Simulation summary

compound; symmetry; case; method; remark; result
amorphous InGaZnO4 of low density (5.24 g/cm³); -; "In atom (neighbours O at 2.07, 2.10, 2.12, 2.25 and 2.29 Å; nearest metal Ga at 2.92 Å; 3.22 Å from the defect) at interstitial H (charge 0; as H on metal; nearest metals In at 2.3 Å, Ga at 3.1 Å, In at 3.1 Å, Zn at 3.2 Å and In at 3.2 Å)"; HSE06 on r2SCAN geometries; "a learned potential made the glass; this form is never the stable one in HSE06"; "s contribution to the local spin moment in the PAW sphere -0.001 electrons; p-electron spin moment of the atom within its PAW sphere -0.001 electrons; local d spin magnetization in the PAW sphere 0.000 electrons"
reaction of the F⁻ anion with Si(OH)₃–OSi(OH)₃ (model compound for SiO₂) that cleaves the Si–O linkage in water; -; with 3 extra explicit water molecules and 1 M etchant, via an associative route; B3LYP-D4/C-PCM; this method missed its lab check; Gibbs energy change at 25 °C on going from the structure at the foot of the ωB97M-V barrier to the one at its top 74.1 kJ mol⁻¹
reaction of the F⁻ anion with SiF₃–SnH₃ (model compound for SiGeSn) that cleaves the Si–Sn linkage in water; -; with 3 extra explicit water molecules and 1 M etchant, via an associative route; B3LYP-D4/C-PCM; "this method missed its lab check; rough, as its top isn't a saddle"; Gibbs energy change at 25 °C on going from the structure at the foot of the ωB97M-V barrier to the one at its top 32.4 kJ mol⁻¹
gas-phase reaction Mg(tBu)2 → Mg(tBu) + tBu; -; -; a collision-limit estimate on PBE0-D3(BJ); not checked against measurements; "log10 of the upper limit to the high-pressure-limit rate constant (s⁻¹) at 200 °C 1.4; log10 of the upper limit to the high-pressure-limit rate constant (s⁻¹) at 300 °C 4.6; log10 of the upper limit to the high-pressure-limit rate constant (s⁻¹) at 400 °C 6.9"
monoclinic ZrO₂, space group P21/c; -; lattice-matched to the polar phase's (111) plane under -3% biaxial strain, in its own preferred orientation by energy; r2SCAN+rVV10; -; "volume/cation 34.14 Å³; average in-plane stress (positive = tensile, negative = compressive) -7.6 GPa"
rutile TiO₂ supercell (16 formula units) with 1 Sr substituting for Ti and 2 F for O; -; lowest in energy of the arrangements tried, relaxed to σij = 0, P1 space group, indexed on the ideal rutile cell with a ≤ b; LDA; "the same calculation in PBEsol on the r2SCAN+rVV10 structure missed its lab check; the rutile cell can't hold a distortion that may lower it"; "high-frequency dielectric constant along a 6.64; ion-clamped dielectric constant along b 6.60; ε∞ along c 7.68"
W_3 on the α-cristobalite SiO₂(101) surface, surface Cl concentration 4.9 nm⁻²; -; lowest-energy 3D or upright configuration; r2SCAN+rVV10; -; "shortest W-W bond length in the cluster 2.22 angstrom; distance to the nearest surface Cl atom 2.64 angstrom; qB(cluster) 0.14 e; Hirshfeld-partitioned net spin moment on the supported cluster 0.1 μ_B; adhesion energy of the cluster to the support, without cluster relaxation energy (positive = attractive) 0.94 eV"
rutile germanium oxide; P4₂/mnm, #136; N substitutional on O next to a vacancy on the O sublattice (N_O–V_O), in the lowest-lying minimum on its diffusion path; r2SCAN; "a rival form or path lies close; not checked against measurements"; "lowest principal value of the elastic dipole tensor for q = +1, EF = E_VBM (positive = expansive) 0.5 eV; elastic dipole P_mid (intermediate eigenvalue, positive for outward expansion of the crystal), charge +1, EF = VBM 6.9 eV; maximum eigenvalue of the elastic dipole tensor Pij for q = +1 and EF = E_VBM (positive = expansive) 10.1 eV"
bare W(110); -; "reaction [C4H9N]H* + Hf(NMe2)4 → [C4H9N]Hf(NMe2)3* + HNMe2 (Hf(NMe2)4 = tetrakis(dimethylamido)hafnium) at a full inhibitor layer of butylamine (bound by BuNH2 → C4H10N* + ½ H2; 6.1 per nm²), less one molecule per cell,, 1.48 nm² cell, gas at 10 Pa"; transition-state theory on r2SCAN+rVV10; "not checked against measurements; from a constrained structure, not a true saddle; with estimated vibrations"; "log10 of the prefactor of the reaction from the adsorbed state in s⁻¹ at 250 °C 8.5; log10 k_fwd (k_fwd in s⁻¹, adsorbed reactant) at 250 °C -56.7"
F on O's site in amorphous In-Ga oxide (In:Ga = 1:2); -; at an O site originally bonded to Ga at 1.79 Å, Ga at 1.83 Å; HISS; "a learned potential made the glass; not checked against measurements; one site in one model"; "ΔE for filling V_O with ½F₂ (q = 0 → +1, EF = E_CBM, negative if favorable) -3.37 eV; ΔE for filling V_O with ½F₂ (q = +2 → +1, EF = E_CBM, negative if favorable) -6.65 eV"
gas-phase reaction AlEt3(py) → AlEt3 + pyridine; -; py: pyridine; ωB97M(2)//PBE0-D3(BJ); this method missed its lab check; bond dissociation enthalpy at 298 K 113.8 kJ mol⁻¹
a free-standing (100) film of 8 cation layers cut from tetragonal (P42/nmc) Hf0.5Zr0.5O2; -; indexed on a 3.6 × 3.6 × 5.2 Å cell, Hf and Zr in alternate planes, with 1 × (O replaced by NH) on each face per 37 Å² cell; r2SCAN+rVV10; "not checked against measurements; the film left that phase as it relaxed, and what it became depends on the search"; "cation layer 1–2 spacing (surface layer = 1, avg. of both sides) 1.205 angstrom; cation layer 2–3 spacing (surface layer = 1, avg. of both sides) 2.447 angstrom; cation layer 3–4 spacing (surface layer = 1, avg. of both sides) 1.327 angstrom; cation layer 4–5 spacing (surface layer = 1, avg. of both sides) 2.352 angstrom"
polar orthorhombic HfO₂ (space group 29) with cation-site Co at 6.25% and compensating O vacancies on 3.12% of the O sublattice; -; stress-free, one Hf₃₀Co₂O₆₂ SQS, homogeneous ferroelectric reversal along the tetragonal-mediated path; PBEsol; not checked against measurements; "ferroelectric switching barrier 52.0 meV per formula unit; total energy change on polarization reversal with the dopant configuration frozen 17.5 meV per formula unit; ferroelectric polarization Ps along c, half of the total reversal 2P_s 46.5 μC cm⁻²"
NH2 adsorbed on bare Pt(111); -; coverage 0.94 per nm², intact; vdW-DF2; the same calculation in r2SCAN+rVV10 missed its lab check; adsorption energy, defined as E(adsorbate/surface) − E(surface) − E(free adsorbate) -2.24 eV
alpha-Al2O3; R-3c; C on O's site next to C on O's site, charge -1, C1 symmetry, local vibrational mode: the highest of 2; PBEsol at r2SCAN's lattice; its lab check passed, but had no case like this; vibrational frequency in the harmonic approximation 973 1/cm
SiH adsorbed on Rh(211); -; -; r2SCAN+rVV10//rev-vdW-DF2; "the same calculation in rev-vdW-DF2 missed its lab check; the slab's lower magnetic state isn't used"; formation energy referenced to gas-phase SiH₄ and H₂ -2.93 eV
ZnO; P63mc; I1 stacking fault on (0001), under 2% compressive biaxial strain in the plane, repeated every 51 Å; HSE06 on r2SCAN geometries; not checked against measurements; "theoretical bandgap narrowing 0.014 eV; ΔE_VBM (E_VBM minus that of the perfect crystal) 0.007 eV; conduction band offset relative to the perfect crystal (positive upward) -0.008 eV; theoretical band gap of the perfect crystal 2.523 eV"
4H-carborundum; -; Fe substitutional on Si (Fe_Si), 4H polytype, charge +1, spin 3/2, on the hexagonal site of Si, about C3v symmetry, nucleus: C with 3 Si at 1.87 to 1.88 Å and 1 Fe at 1.94 Å, 1.94 Å from the atom with the most spin; HSE06; the ground state is unsure; "principal ¹³C hyperfine coupling constant of smallest magnitude 7.02 MHz; principal ¹³C hyperfine coupling constant of intermediate magnitude 7.02 MHz; A(¹³C) principal value (largest in magnitude) 25.1 MHz; core spin-polarisation contribution to the ¹³C Fermi contact term -4.66 MHz"
As₂Se₃ in the amorphous state; -; reaction As-Se + H2O → As-OH + H-Se of one molecule with one As-Se bond, single typical site: bond length 2.5 Å, As under attack with 3 Se neighbors, departing Se with 2 As neighbors and a bond angle of 88°; r2SCAN on r2SCAN+rVV10 geometries; "not checked against measurements; a learned potential made the glass"; relative energy ΔE of the reactant complex (free gas + empty glass = 0) 0.23 eV
zinc-blende GaAs; F-43m; Zr migration by the vacancy mechanism, path: the lowest for long-range travel, on Ga's site, paired with a vacancy of Ga, charge -2; PBEsol; "a rival form or path lies close; the same calculation in r2SCAN missed its lab check"; "lowest eigenvalue of the saddle-point elastic dipole tensor relative to the orientation-averaged ground state (positive for lattice expansion) -0.7 eV; middle principal value of the elastic dipole difference between the transition state and the orientational average of the ground state, positive for expansion 3.3 eV; max. principal value of the migration dipole tensor, transition state minus orientational average of the ground state (> 0 for expansion) 7.6 eV"
inward diffusion of H at the Ru(0001) surface; -; the most weakly bound atom of an adsorbed layer of 10.5 H atoms/nm² (6 per cell), with the others left on the surface, from its most stable site on the surface to that up to 2.15 Å deep, no tunneling; RPBE + harmonic transition-state theory on rescaled rev-vdW-DF2 geometries and vibrations; "not checked against measurements; metastable, as a structure with another adatom moved lies lower; rough, as the saddle is mainly a motion of other atoms; the saddle leads to a state with another adatom moved"; "decimal logarithm of the rate constant k in reciprocal seconds at 200 °C 4.0; decimal logarithm of the rate constant k in reciprocal seconds at 300 °C 5.6; decimal logarithm of the rate constant k in reciprocal seconds at 400 °C 6.7"
polar orthorhombic HfO₂ containing Si on 6.25% of cation sites and uncompensated V_O on 3.12% of O sites; -; 0 GPa, Hf₃₀Si₂O₆₂ quasirandom supercell, single configuration; PBEsol; not checked against measurements; "tr(ε^S)/3 (static, relative) 23.0; average high-frequency dielectric constant ε∞ 5.54; static dielectric constant for E ∥ a (long axis), clamped cell 20.0; ε22^S (static) 25.0; static relative permittivity εr along the polar c-axis at constant strain 24.1"
cubic GaPd₂Sc; Fm-3m, #225; r2SCAN lattice parameters and atomic positions; r2SCAN + Boltzmann transport with a constant mean free path; "this method missed its lab check; the lattice has imaginary phonons at 295 K in one or more functionals"; weak-field ordinary Hall coefficient at 295 K 1.04 ×10⁻¹⁰ m³/C
reaction of SiHCl₃ with (CH₃)₂NNH₂ to form SiCl₃NHN(CH₃)₂ and H₂ in the gas phase; -; -; CCSD(T)//ωB97X-D3(BJ); the same calculation in ωB97M-V missed its lab check on activation energies; H(TS) − H(separated reactants) at 298 K on the singlet (S = 0) surface 154.2 kJ mol⁻¹
O vacancy with 2 added F atoms near the amorphous HfO₂/amorphous In₃GaZn₂O₈ interface; -; a-HfO₂ side of interface 1, d = 0.1 Å; HSE06; "one site in one model; a lower structure may be missing; not checked against measurements"; "reaction energy of passivation with F₂ as the atomic reservoir, EF at midgap of amorphous In₃GaZn₂O₈ (negative if exothermic) -4.93 eV; passivation energy from 2 HF with H₂ as by-product, negative when exothermic, Fermi level mid-gap in amorphous In₃GaZn₂O₈ 0.88 eV"
SiO₂/Si(001) (model 3); -; Si dangling bond (backed by three Si, a centre of the Pb family) with B in place of the Si near the interface, 0.9 Å on the silicon side of interface no. 1; HSE06; "one site in one model; this method missed its lab check"; Fermi-contact term A_iso for B-11, atom of highest spin density, q = -1 52.8 MHz
C₂H₂(ads) → 2 CH(ads) on Ir(111); -; -; rev-vdW-DF2; -; "r‡(C–C), breaking bond 2.33 angstrom; TS imaginary mode frequency with a frozen slab (absolute value) 195 1/cm; transition-state net Bader charge of the adsorbate -0.50 e; ZPE correction to Ea,fwd -0.06 eV"
Pb2ZrTiO6; R3m; Mo on Zr's site; HSE06; -; "nearest-neighbour distance dNN of Mo (neighbour: O), charge +2 1.77 angstrom; off-center distance of the Mo dopant, charge state +2 0.05 angstrom; nearest-neighbour distance dNN of Mo (neighbour: O), charge +1 1.74 angstrom; off-center distance of the Mo dopant, charge state +1 0.05 angstrom; nearest-neighbour distance dNN of Mo (neighbour: O), charge 0 1.90 angstrom; off-center distance of the Mo dopant, charge state 0 0.10 angstrom"
amorphous HfO₂ with 6.7 OH/nm²; -; "reaction O-H* + HfI4 → O-HfI3* + HI at a full inhibitor layer of bis(dimethylamino)dimethylsilane (bound by SiMe2(NMe2)2 + H* → SiC4H12N* + C2H7N; 1.7 per nm²), less one molecule per cell,, supercell area of 1.19 nm²"; r2SCAN+rVV10; "not checked against measurements; one patch of a glass that a learned potential made; other bonds change too"; "adsorbed-product state energy with respect to the isolated reactants -2.19 eV; reaction energy including product desorption, relative to the separated reactants -1.63 eV"
the gas-phase reaction SiH3OCH(CH3)2 → CH3C(CH3)O + SiH4; -; -; ωB97M(2)//PBE0-D3(BJ); not checked against measurements; enthalpy change for the reaction at 298 K 130.8 kJ mol⁻¹
oxygen-deficient HfO₂ in the antipolar Pbca phase, with 6.25% of oxygen sites empty and no charge compensation; -; supercell of Hf₃₂O₆₀, σij = 0 for all components; PBEsol; not checked against measurements; relative energy with respect to the ferroelectric Pca2_1 phase -17.3 meV per formula unit
orthorhombic calcium monosilicide; Cmcm, #63; stoichiometric composition; r2SCAN + transition-state theory with r2SCAN vibrations; "this method missed its lab check on diffusion in compounds; uses lower magnetic states in which it wasn't relaxed; a lower path may exist"; "Arrhenius activation energy of the a-axis net-transport diffusion coefficient (not the tracer one) of Ca at 300 °C 2.68 eV; log₁₀(Da / cm² s⁻¹) for net Ca transport at 100 °C (non-tracer) -37.0; log₁₀(Da / cm² s⁻¹) for net Ca transport at 300 °C (non-tracer) -24.4; log₁₀(Da / cm² s⁻¹) for net Ca transport at 400 °C (non-tracer) -20.9; a-axis diffusion prefactor D0 for net transport of calcium, not tracer 0.2 cm²/s; ΔV* for Ca diffusion ∥ a (net transport, not tracer) 1.26 atomic volumes"